DFT results

Compound	Symmetry	Method	Remark	Result
Ti2HfCN2	P-3m1, No. 164	DFT (PBEsol)	without LO-TO splitting	highest optical phonon frequency at Γ 626 cm-1
YScAl2N4	I-4m2, No. 119	r2SCAN meta-GGA	doubtful: it includes the strain energy of another functional's geometry	mixing energy relative to YSc3N4 and YAl3N4 in the I4/mmm structure 11.18 meV per atom
Sb4S3Te3	Cm, No. 8	MACE-MPA-0+D3(BJ) (machine-learned potential)	-	formation energy -0.21 eV/atom
ScGaAlN3	Imm2, No. 44	DFT (PBEsol)	-	lattice constant a 3.000 Å; lattice constant b 4.338 Å; unit-cell edge length c 8.948 Å; crystallographic density D_x 5.238 g/cm3; mean distance to the closest neighbouring atom 2.070 Å; minimum nearest-neighbour distance 2.034 Å